Calculated properties

* m-HfO2, Lu_Hf–Va_O center, charge 0, spin 1/2, on the O site with 3 Hf at a mean 2.08 Å, about C1 symmetry, nucleus: Hf with 7 O at 2.04 to 2.25 Å, 3.38 Å from the atom with the most spin: r2SCAN on HSE06 geometries (remark: hardly checked against measurements for such a metal; the orbital term is left out, and may be large; the isotropic part lacks core polarization) ¹⁷⁷Hf Fermi contact hyperfine interaction 16.4 MHz, axial part (A∥ − A_iso)/2 of the ¹⁷⁷Hf hyperfine tensor 0.43 MHz